First-principles data

CHC* → C2* + H* on Mo(110) precovered with 14.3 O/nm², in-plane cell area 1.12 nm²
functional: r2SCAN+rVV10//rev-vdW-DF2
remark: the same calculation in rev-vdW-DF2 missed its lab check on clean surfaces' barriers; the surface itself rearranges; the layer rearranges into a higher form than its reference, and a lower one may exist; an adsorbed atom has sunk below the surface; the search may have missed a lower arrangement of the layer; no saddle, and the path may rise further
highest energy on the proposed pathway, referenced to products adsorbed on separate slabs: 1.76 eV